DFT results

According to r²SCAN+rVV10, dimethylbis(methylcyclopentadienyl)hafnium adsorbed on a full inhibitor layer of acetic acid (bound by AcOH + NH2* → C2H3O2* + NH3; 4.3 per nm²) on a-Si3N4 with 4.3 NH2/nm² and 4.3 NH/nm² (in-plane cell area 1.16 nm²) (remark: not checked against measurements; one patch of a glass that a learned potential made; the slab has a lower form) has a molecular adsorption energy (negative if bound) of -0.93 eV.
According to optB88-vdW//r²SCAN+rVV10, WF6 adsorbed on a full inhibitor layer of aniline (bound by aniline + OH* → C6H6N* + H2O; 4.5 per nm²) on amorphous Al2O3 with 7.2 OH per nm² (1.11 nm² cell) (remark: not checked against measurements; one patch of a glass that a learned potential made; the slab has a lower form) has a molecular adsorption energy (negative if bound) of -0.42 eV.